Computed values

We ran HSE06 on r²SCAN geometries on an O atom (bonded to 2 Ga and 1 Zn; 2.84 Å from the defect) at an O vacancy (charge +2; the missing O was bonded to 1 In, 1 Ga and 1 Zn; nearest metals In at 1.7 Å, Zn at 2.1 Å, Zn at 3.0 Å, Ga at 3.1 Å and Ga at 3.4 Å) in InGaZnO₄ in the amorphous phase (remark: such values missed their lab check; a learned potential made the glass; includes a lasting rearrangement of the glass; the sign means little, as η is near 1) and found that its oxygen-17 quadrupolar coupling C_Q is -4.44 MHz.